When cobalt incorporated on the gallium sublattice in hexagonal GaTe (sublattice concentration 1/16) is calculated with HSE06+D3(BJ), the net spin magnetisation per cell is 2 μB and the highest spin magnetic moment among all atomic sites is 2.272 μB.
When SiSn₂Ti₃Zr₃ (space group #189) is calculated with PET-MAD-S 1.6 (machine-learned potential), the ΔE_f is -0.66 eV per atom.
When the As₄Sc₅Se (1 1 0) surface (space group #87) (12.1 Å thick layer) is calculated with DFT-LDA, the electron work function is 4.04 eV.
We ran HSE06 hybrid DFT on arsenic incorporated on the platinum sublattice in A15 Mo₃Pt (space group #223) (x_As = 25%) and found that its electronic density of states near the Fermi level (within about 0.4 eV) is 0.627 states/eV per atom.
We ran r2SCAN+D3(BJ)-ATM on P substituting for Te (site 1 of 5) in Cd5ZnSeTe5 (space group Cm) (1 in 15) and found that its calculated maximum bandgap in the neighbourhood of the Fermi energy is 0.980 eV and its calculated HOMO-LUMO energy gap ΔE_HL is 0.000 eV.
When platinum incorporated on the silver sublattice (next to 12 Ag) in Ag₃Cu₂ (space group #166) (sublattice concentration 1/21) is calculated with r2SCAN meta-GGA, the energy of substitution is -0.24 eV.
We ran HSEsol on barium incorporated on the gadolinium sublattice in Pu2C3-type C₃Gd₂ (x_Ba = 6.25%) and found that its electronic density of states near the Fermi level (within about 0.4 eV) is 0.243 states/eV per atom, its spin polarization around the Fermi energy is -13.72 %, its net spin magnetisation per cell is 106.6 μB and its highest spin magnetic moment among all atomic sites is 7.045 μB.
When arsenic incorporated on the phosphorus sublattice in rock-salt InP (sublattice concentration 1/27) is calculated with r2SCAN meta-GGA, the energy of substitution is -0.08 eV.
We ran SOGGA on lithium incorporated on the gold sublattice in Au₂Nb₃ (space group #139) (sublattice concentration 1/10) and found that its electronic density of states near the Fermi level (within about 0.4 eV) is 0.657 states/eV per atom.
When the Mg₅Rh₆V (0 1 0) surface (space group #65) (6.5 Å thick layer) is calculated with N12, the electronic density of states near the Fermi level (within about 0.2 eV) is 0.596 states/eV per atom.
We ran SevenNet-0 (machine-learned potential) on a neutral In vacancy (site 2 of 3) in ScCu4In3O8 (space group P2/m) (32-atom cell, from the pure elements) and found that its formation enthalpy is 5.68 eV.
We ran DFT (PBEsol) on the InTe₄Y₅ (1 0 0) surface (space group #87) (9.6 Å thick layer) and found that its surface energy per unit area is 0.81 J/m2.
We ran HSE06 hybrid DFT on germanium incorporated on the bismuth sublattice (8-fold site) in Bi₅La₃Mg (space group #193) (sublattice concentration 1/20) and found that its electronic density of states near the Fermi level (within about 0.4 eV) is 0.506 states/eV per atom.
We ran DFT (PBEsol) on a neutral iodine vacancy in I₄K₂Te (space group #139) (28-atom cell, μ_i = μ_i(pure element)) and found that its formation enthalpy is 1.78 eV.
We ran DFT (PBEsol) on CoMo₂W₂ (space group #8) and found that its electronic density of states near the Fermi level (within about 0.2 eV) is 0.964 states/eV per atom, its spin polarization around the Fermi energy is -16.15 %, its VRH shear modulus G is 106.2 GPa, its aggregate Young's modulus Y (VRH) is 282.3 GPa, its highest spin magnetic moment among all atomic sites is 1.302 μB and its ν_VRH is 0.330.
We ran HISS on the F₃Li₂Rb (1 0 0) surface (space group #139) (3.9 Å thick layer) and found that its calculated E_g^dir is 8.434 eV.
We ran vdW-DF-C09 on a neutral palladium vacancy (next to 2 Se and 4 Te) in Pd₂SeTe₃ (space group #4) (24-atom cell, μ_i = μ_i(pure element)) (remark: doubtful: it includes the strain energy of another functional's geometry) and found that its formation enthalpy is 1.09 eV.
When Ge substituting for S in orthorhombic SiS2 (space group Ibam) (1 in 24) is calculated with DFT-LDA (remark: doubtful: it includes the strain energy of another functional's geometry), the energy of substitution is 2.73 eV.
When the Al₃Cu₃Pt₄ (112̄0) surface (space group #156) (6.2 Å thick layer) is calculated with HSE06 hybrid DFT, the electron work function is 4.69 eV.
When a (110) surface slab of CaCuGaLa (around 10 angstroms thick, outermost calcium swapped out for magnesium) is calculated with HSE06 hybrid DFT, the electronic density of states near the Fermi level (within about 0.2 eV) is 0.426 states/eV per atom.
When a neutral lanthanum vacancy (12-fold site) in Al₂GeLa₂ (space group #63) (supercell size: 30 atoms) is calculated with DFT-LDA, the electronic density of states near the Fermi level (within about 0.4 eV) is 0.645 states/eV per atom.
When the K₃S₄W (0 0 1) surface (space group #217) (11.4 Å thick layer) is calculated with r2SCAN meta-GGA, the electron work function is 3.13 eV.
We ran r2SCAN meta-GGA on GaAl2B2N5 (space group Imm2) and found that its calculated maximum bandgap in the neighbourhood of the Fermi energy is 3.337 eV and its calculated HOMO-LUMO energy gap ΔE_HL is 3.337 eV.
We ran DFT (PBEsol) on the In₃PtY₄ (1 1 0) surface (space group #123) (12.5 Å thick layer) and found that its electronic density of states near the Fermi level (within about 0.2 eV) is 0.773 states/eV per atom.
We ran r2SCAN meta-GGA on a neutral tellurium-on-zinc antisite defect (site 4 of 5) in CdS₄Te₂Zn₅ (space group #156) (36-atom cell, μ_i = μ_i(pure element)) and found that its formation enthalpy is 3.18 eV.
We ran rVV10 on a 2D form of Hf₂Se₅Te₃Ti₂ (space group #6) (layer count 1) and found that its ΔE_f is -0.88 eV per atom.
When the CoMoRu₂ (112̄0) surface (space group #187) (8.1 Å thick layer) is calculated with r2SCAN meta-GGA, the total magnetic moment per atom is 0.67 μB per atom.
When the Ca₃Zn₄ (0 1 0) surface (space group #71) (4.4 Å thick layer) is calculated with r2SCAN meta-GGA, the electron work function is 3.02 eV.
We ran DFT (PBEsol) on the InN₄Sc₃ (0 0 1) surface (space group #59) (12.7 Å thick layer) and found that its surface energy per unit area is 1.84 J/m2.
When the AlGaHf (1 0 0) surface (space group #129) (7.7 Å thick layer) is calculated with HSE06 hybrid DFT, the calculated VBM–CBM gap is 0.00 eV.
When arsenic incorporated on the sulfur sublattice (site 4 of 5) in Mo₃S₅Te₃Zr (space group #156) (sublattice concentration 1/20) is calculated with r2SCAN+D3(BJ), the energy of substitution is 2.40 eV.
We ran r2SCAN meta-GGA on hafnium incorporated on the tungsten sublattice (6-fold site) in Al₂C₄W₃Zr₃ (space group #164) (sublattice concentration 1/12) and found that its a-axis length is 3.154 Å, its c-axis lattice parameter is 19.29 Å, its average of the 6 shortest interatomic distances from the doping site is 2.251 Å and its ΔV/V (per-atom volumes) is 0.833 %.